{"compound": "HfZrO4", "space_group": "P-4m2", "system": "+4.5% biaxial strain in the (001) plane, other dimensions held", "method": "GGA-PBEsol", "E_strain [meV/atom]": 76.26, "⟨σ∥⟩ (tension positive) [GPa]": 23.04}
{"compound": "stannite copper zinc tin sulfide", "system": "under uniaxial strain of -3% in the [001] direction, other dimensions fixed", "method": "GGA-PBE", "E_strain [meV/atom]": 5.867, "uniaxial normal stress (compression negative) [GPa]": -2.892}
{"compound": "Co₄Fe₂InSi", "space_group": "No. 166", "system": "biaxial ε∥ = +3%, (0001) plane", "method": "MACE-MPA-0 (machine-learned potential)", "E_strain [meV/atom]": 24.18, "⟨σ∥⟩ (tension positive) [GPa]": 10.20}
{"compound": "Ge₅Si", "space_group": "No. 44", "system": "+1.5% equibiaxial strain in (001), other strain components zero", "method": "optB86b-vdW", "E_strain [meV/atom]": 4.556, "⟨σ∥⟩ (tension positive) [GPa]": 2.087}
{"compound": "ordered Cd₀.₅Zn₀.₅O", "space_group": "No. 115", "system": "under +1.5% shear between [110] and [001]", "method": "LDA", "E_strain [meV/atom]": 0.341, "shear stress component [GPa]": 0.541}
{"compound": "wurtzite zinc(II) selenide", "system": "biaxial ε∥ = +3%, (0001) plane", "method": "vdW-DF-cx", "E_strain [meV/atom]": 14.45, "⟨σ∥⟩ (tension positive) [GPa]": 3.221}
{"compound": "Hf2Zr2WC5", "space_group": "R-3m", "system": "+0.5% biaxial strain in the (0001) plane", "method": "PET-OMAD-S (machine-learned potential)", "E_strain [meV/atom]": 0.905, "⟨σ∥⟩ (tension positive) [GPa]": 2.413}
{"compound": "BInNSb", "space_group": "No. 156", "system": "biaxial ε∥ = -0.75%, (112̄0) plane", "method": "r²SCAN", "remark": "doubtful: it includes the strain energy of another functional's geometry", "E_strain [meV/atom]": 2.391}